DFT results

the aqueous equilibrium [Ce(C2O4)(H2O)6]²⁺ + C2O4²⁻ ⇌ [Ce(C2O4)2(H2O)5] + H2O, ligand, in any protonation state: oxalate
functional: ωB97M-V/SMD//B3LYP-D4 with no outer waters
remark: this method missed its lab check; the method's mean absolute error on like measurements is 9.3 log units
lg K for complex formation at 25 °C: 19.7
standard reaction Gibbs energy at 25 °C: -112.3 kJ/mol

Au [Fm-3m], Cu on Au's site at the coherent twin boundary on (111)
functional: PBEsol on rescaled r2SCAN geometries (VASP)
remark: not checked against measurements
E_seg at the site nearest the fault plane, negative for binding: 0.017 eV
minimum segregation energy among sites near the fault, negative if attractive: 0.011 eV

rutile tin dioxide [No. 136], Y substitutional on Sn (Y_Sn), charge 0, spin 1/2, about Cs symmetry, nucleus: Sn with 6 O at 2.06 to 2.08 Å, 3.63 Å from the atom with the most spin
functional: PBEsol on HSE06 geometries
local spin population from Voronoi analysis: -0.001 electrons

H_i point defect near the interface of a-La2O3 on a-SiO2, depth of 3.5 Å in amorphous SiO2 from interface 2, 1 O neighbor(s) in charge state +1, 1 Si neighbor(s) in charge state -1
functional: HSE
remark: one site in one model; its depth differs with its charge
spin-only total magnetic moment of the supercell, charge state +1: 0.00 Bohr magnetons
length of the shortest bond formed by the H atom, with O, charge state +1: 0.961 Å
IAO atomic charge of H for the defect in charge state +1: 0.42 e

(001)-oriented anatase TiO2 after surface hydroxylation (4.7 × 10¹⁴ terminal OH groups/cm²), C atom (bonded to 2 C and N) of intact adsorbed aniline, θ = 0.78 nm⁻²
functional: HSE06 ΔSCF on r2SCAN+rVV10 geometries
remark: not checked against measurements; the real surface's full reconstruction is left out
C 1s CLS (ref. C bonded to N and 2 C in gaseous aniline): -0.01 eV

gaseous La(SiMe3)Cl2, name: dichloro(trimethylsilyl)lanthanum
functional: ωB97M-V//ωB97X-D3(BJ)
silicon 3p content of the orbital vacated by vertical electron removal: 46 %
lanthanum 5d content of the orbital vacated by vertical electron removal: 17 %
carbon 2p content of the orbital vacated by vertical electron removal: 10 %
silicon 3s content of the orbital vacated by vertical electron removal: 8 %
hydrogen 1s content of the orbital vacated by vertical electron removal: 6 %
lanthanum 6s content of the orbital vacated by vertical electron removal: 4 %

clean Al(111) surface, Si atom (bonded to Cl and Si, and to Al of the surface) of intact adsorbed Si2Cl6, θ = 0.91 nm⁻²
functional: PBEsol ΔSCF on r2SCAN+rVV10 geometries
remark: not checked against measurements; partly dissociated, with a bond stretched by over 18%; at best metastable, as a reacted form is lower
work-function-corrected Si 2p3/2 BE shift (adsorbate-free surface Φ added) relative to Si bonded to 3 Cl and Si in gas-phase Si2Cl6: -3.86 eV

CH3OH(a) → CH2OH(a) + H(a) on Ru(10-15) precovered with 1.2 2,4-dimethylpentadienyl/nm², 1.69 nm² cell, dmpd: 2,4-dimethylpentadienyl
functional: optB88-vdW//rev-vdW-DF2
remark: not checked against measurements
reaction energy for separately adsorbed reactants and products: -0.36 eV

an O vacancy near the interface of Al2O3 on Al0.25Ga0.75N(0001), 1.1 Å into the amorphous Al2O3 from interface 1, the Ga face, (0001), of Al0.25Ga0.75N against Al2O3, total charge +2, reaction: H in the O vacancy + H on a nearby anion → the vacancy + H2
functional: HSE
remark: one path at one site in one model; not checked against measurements
reverse activation energy: 0.23 eV

reaction SiH4* + Br* -> SiH3* + HBr* on silicon-terminated Mo3Si(110) precovered with 7.4 Br/nm², surface cell area 1.35 nm²
functional: harmonic transition-state theory on r2SCAN+rVV10//rev-vdW-DF2
remark: the same calculation in rev-vdW-DF2 missed its lab check on clean surfaces' barriers; the layer rearranges into a higher form than its reference, and a lower one may exist; an adsorbed state may be short-lived; the barrier may be too high, as the path starts above the reactants' lowest state; only an estimate, as no saddle converged
log10(k_rev/s⁻¹) at 300 °C, per site at unit coverages: -14.5

amorphous HfO2 with 6.7 OH per nm², then modified (OH replaced by Br: 0.8 per nm²), recoil ejection of Br from the surface, kick along the outward normal to the Br atom, which has 1 Br-Hf bond to the surface and is outermost, 1.19 nm² cell at 0 K
functional: r2SCAN molecular dynamics
remark: not checked against measurements; a learned potential made the glass
estimated outward kinetic energy of the ejected Br atom after a recoil of 6.127 eV: 0.42 eV
estimated outward kinetic energy of the ejected Br atom after a recoil of 7.672 eV: 1.95 eV

HfS2 (P-3m1) with Re on 2.08% of the Hf sites (3.1×10²⁰ cm⁻³), bulk layered crystal, periodic array of neutral dopants, at the undoped r2SCAN+rVV10 lattice, no spin-orbit coupling
functional: r2SCAN on r2SCAN+rVV10 geometries
remark: not checked against measurements
change in VBM energy due to doping, with the host atom cores as reference: 0.000 eV
Bloch character retained by the valence band edge: 99 %
Re contribution to the valence band maximum: 0.2 %
difference in valence band edge energy between spin channels (minority minus majority): 0.006 eV

HZO [No. 7], pair made of a vacant O site and a Mg substitutional on Hf (Va_O–Mg_Hf), at an O site coordinated by 2 Hf and 2 Zr (mean distance 2.19 Å), magnetic moment 1 μB in charge state -1 and 0 μB in charge state -2, metastable configuration in charge state -1
functional: r²SCAN
remark: this method missed its lab check
E(-1/-2) - E_VBM: 3.57 eV
E_CBM - E(-1/-2): 0.90 eV

gaseous PdF(acac), name: (acetylacetonato)fluoropalladium
functional: B2GP-PLYP-D3(BJ)//ωB97X-D3(BJ)
remark: not checked against measurements; spin-contaminated
negative-ion vertical detachment energy: 3.29 eV

single-silanol-terminated (101) surface of α-cristobalite SiO2 with a hydroxyl density of 4.9 nm⁻², etch step (*CH2)Si(CH3)3 + HF(g) + NH3(g) → *CH3 + NH3(g) + SiF(CH3)3(g) (HF breaking the last Si-C back bond, with NH3 as the proton's relay), 1.63 nm² surface cell
functional: HSE06-D3(BJ)//r2SCAN+rVV10
remark: r2SCAN+rVV10 missed its lab check on barriers; a barrierless path may exist; the saddle covers only part of the step
reaction barrier measured from the adsorbed initial state: 2.11 eV
transition-state energy minus the sum of the isolated reactant energies: 0.55 eV
reverse activation energy relative to the adsorbed products: 2.64 eV

wurtzite gallium nitride, Co substitutional on Ga (Co_Ga), charge +1, spin 5/2, about C3v symmetry, nucleus: Ga with 4 N at 1.93 to 1.98 Å, 3.2 Å from the atom with the most spin, mean of 6 alike
functional: PBEsol on HSE06 geometries
remark: the isotropic part lacks core polarization
⁶⁹Ga isotropic hyperfine coupling: 1.55 MHz
dipolar hyperfine coupling T(⁶⁹Ga) (A∥ = A_iso + 2T): 1.84 MHz

cubic cobalt disilicide [No. 225], Re substitutional on Si (Re_Si)
functional: r²SCAN
remark: not checked against measurements
defect formation energy of dissolved Re, chemical potentials fixed by bulk Re and bulk Si: 0.73 eV

Na dopant on the Zn sublattice at the (21-30)-plane 180° domain wall in wurtzite ZnO, kinked IDB*, kink spacing 2½ cells, migrating by kink motion, charge state -1, one defect per 89 Å² of wall
functional: r2SCAN on r2SCAN+rVV10 geometries
remark: not checked against measurements; uncorrected for its images' field, which can attract the wall
defect–wall interaction energy, with attraction counted as positive: 0.085 eV
energy difference between the two domains (absolute value): 0.000 eV

H-Ge(100) surface (2×1, 1 H on each dimer atom), etch step (*Ge)2Ge(OH)2 + H2O(g) → (*Ge)Ge(OH)3 + *GeH (H2O breaking the Ge-Ge back bond; once the site has reacted with 1 H2O), 1.28 nm² surface cell
functional: transition-state theory on rev-vdW-DF2//r2SCAN+rVV10
remark: r2SCAN+rVV10 missed its lab check on barriers
log10 of the reaction rate per free site in s⁻¹ from the gas phase at 1 Torr and 25 °C: -14.2
log10 of the reaction rate per free site in s⁻¹ from the gas phase at 1 Torr and 250 °C: -6.9
log10 of the reaction rate per free site in s⁻¹ from the gas phase at 1 Torr and 600 °C: -2.9
log10 of the rate constant in s⁻¹ for passage from the adsorbed state through the TS at 25 °C: -10.7
log10 of the rate constant in s⁻¹ for passage from the adsorbed state through the TS at 250 °C: -0.5
log10 of the rate constant in s⁻¹ for passage from the adsorbed state through the TS at 600 °C: 5.0

interstitial O near the interface of SiO2 on the polar faces of Al0.25Ga0.75N, 0.3 Å into the amorphous SiO2 from interface 2, the N face, (000-1), of Al0.25Ga0.75N against SiO2, bonded to 1 Ga + 1 O + 1 Si at charge +2, bonded to 1 Ga + 1 Si at charge -2
functional: HSE
remark: one site in one model; the defect moves or rebonds away from this site; its depth differs with its charge; this method missed its lab check
effective correlation energy U_eff at charge state 0: 3.06 eV

gas-phase abstraction Ru(chd)(CO)3 + Br → Ru(cyclo[CH2CHCHCHCHCH])(CO)3 + HBr, chd: 1,3-cyclohexadiene
functional: ωB97X-D3(BJ)
molar activation entropy from infinitely separated reactants along the doublet reaction path at 1 bar and 298 K: -113.0 J/(mol K)
ΔZPVE from the separated reactants to the doublet TS: -19.1 kJ/mol

S diffusion along the Σ17 (410)[001] symmetric tilt grain boundary in fcc Cu
functional: GGA-PBEsol
remark: the same calculation in r2SCAN missed its lab check
activation energy for diffusion along [001] (including any defect formation energy): 0.64 eV
activation energy for diffusion along [1-40] (including any defect formation energy): 1.43 eV

reaction TiCl4(g) + 8 SiH3Cl(g) → TiSi2(s) + 6 SiH2Cl2(g) + 6 H2(g)
functional: RPBE//rev-vdW-DF2
remark: this method missed its lab check, putting depositions too far uphill
ΔE_elec of reaction: 0.01 eV
Δ_rG at 200 °C, p_i = 1 bar for every gas: -1.42 eV
Δ_rG at 300 °C, p_i = 1 bar for every gas: -1.69 eV
Δ_rG at 400 °C, p_i = 1 bar for every gas: -1.97 eV

hexagonal hafnium diboride [No. 191], N at a vacancy trap on the B sublattice, N adjacent to 2 B
functional: r2SCAN+rVV10 on rescaled r2SCAN geometries
remark: not checked against measurements
binding energy E_b between the vacancy and the N interstitial (zero-point vibrations omitted, positive if binding is favourable): 2.91 eV
zero-point-corrected vacancy binding energy E_bind of interstitial N (ZPE from r2SCAN, positive when binding is favorable): 2.95 eV

(100)-oriented Si0.5Ge0.5 in the 2×1 dimer reconstruction with one chemisorbed Cl at every dimer atom, I atom (bonded to Ge of the surface) of reacted SiH2I2 (split into ClH2ISi (with Cl from the slab, with no bond to the surface) and I (on Ge)), θ = 0.82 nm⁻²
functional: r2SCAN ΔSCF on r2SCAN+rVV10 geometries
remark: its lab check passed, but had no case like this; one random arrangement of the alloy; other products may be lower
I 3d5/2 binding energy (referenced to the vacuum level of the adsorbate-free surface, calibrated to one measured line): 624.96 eV

Mg/Si co-substituted GaN in the layered hexagonal phase, kept flat, with cation-site fractions of 16.7% and 16.7%, respectively, on a wurtzite-phase (0001) template at +2% epitaxial strain, single quasirandom Ga32Mg8Si8N48 supercell
functional: r2SCAN+rVV10
ECN of Ga: 3.4
average bond length of Ga: 1.896 Å
ECN of Mg: 4.0
average bond length of Mg: 2.028 Å
ECN of Si: 3.6
average bond length of Si: 1.759 Å

reaction HfCp(NH)* + H* → Hf(NH)* + CpH* on Hf/N-terminated HfN(100)
functional: RPBE//rev-vdW-DF2
remark: the saddle is only one stage's, and another may be higher; DFT didn't follow the whole path
E_a relative to separately adsorbed reactants: 2.35 eV

AlP (F-43m) with S on 1.56% of the P sites (3.8×10²⁰ cm⁻³), periodic array of neutral dopants, at the undoped r2SCAN lattice, no spin-orbit coupling
functional: TASK on r2SCAN geometries
remark: not checked against measurements
Fermi level position above the conduction band edge of the undoped host in the rigid-band approximation (RBA) at the same electron count: 0.245 eV
rigid-band density of states at the Fermi level of the undoped host at the same electron concentration: 2.5e+21 per eV per cm³

bare Ta(110) surface, ordered monolayer of the sulfonic acid C12H26O3S (R-SO3H → RSO3* + ½ H2, R = dodecyl), surface density 3.72 molecules per nm², 2 in each cell
functional: optB88-vdW on rev-vdW-DF2 geometries
remark: not checked against measurements
SAM formation energy per molecule vs the unfunctionalized surface and gas-phase precursor (negative if exothermic): -4.00 eV

CH3CH(CH3)NCHCH3 adsorbed on Al/Cu-terminated θ-CuAl2(101)
functional: RPBE//rev-vdW-DF2
remark: the same calculation in rev-vdW-DF2 missed its lab check
E_ad (negative = bound): -0.01 eV
formation energy relative to CH4(g), NH3(g) and H2(g): 5.23 eV

hydroxylated m-ZrO2(-111) surface at a bridging OH coverage of 4.5 nm⁻², band of the bend of OH bonded to Hf and Zr (mixed with the bend of OH bonded to Hf and two Zr; the highest in wavenumber of 3 such; one mode per cell) at the reacting site after the step O-HfCl3* + H2O → O-HfCl2(OH)* + HCl (earlier: HfCl4 binds at O-H and loses Cl as HCl), cell area 1.3 nm²
functional: rev-vdW-DF2
remark: not checked against measurements; the product may have lower forms
infrared band strength per cell for out-of-plane polarisation: 8.3 km/mol

Pca2₁ HfO2 with 6.25% Tb on cation sites, compensated by vacancies on 1.56% of O sites, mechanically free, single Hf30Tb2O63 SQS, monodomain, long axis as 1, polarization as 3, sign of P taken from the fluorite reference
functional: GGA-PBEsol
remark: not checked against measurements
33 component of the piezoelectric stress tensor e: -1.31 C m⁻²
31 component of the piezoelectric stress tensor e: -1.34 C m⁻²
32 component of the piezoelectric stress tensor e: -1.37 C m⁻²
15 component of the piezoelectric stress tensor e: -0.20 C m⁻²
24 component of the piezoelectric stress tensor e: 0.65 C m⁻²